Q: What does r²SCAN on r²SCAN+rVV10 geometries give for the reaction Hf-O + H2 → Hf-H + H-O of one molecule with one Hf-O bond in HfO$_2$ with an amorphous structure (for a single typical 2 Å bond, target Hf 5-fold coordinated by O, leaving O 4-fold by Hf at 102°, 108° and 123° to the bond) (remark: the same calculation in r2SCAN+rVV10 missed its lab check on reaction energies; a learned potential made the glass; other bonds change too; the search is unsure in glasses with a metal; the attacked bond doesn't fully break)?
A: The product-state energy with the free molecule plus empty glass as the zero of energy (negative = more stable) is 1.66 eV.

Task: estimate the rev-vdW-DF2 on r²SCAN+rVV10 geometries result for the reaction Si-C + H2 → Si-H + H-C of one molecule with one Si-C bond in organosilicate glass (SiCOH) with 25% of the bridging O atoms replaced by CH$_2$ (Si$_{32}$C$_{16}$O$_{48}$H$_{32}$ supercell) (a single 1.88 Å bond, picked for its low TS energy, between the attacked Si (bound to 1 O, 3 C) and the leaving C (bound to 2 H, 2 Si, angles to the bond 107°, 108°, 117°)) (remark: not checked against measurements; the glass is a bond-switching model).
Answer: energy of the pre-reaction complex relative to the gas-phase molecule and the bare glass 0.03 eV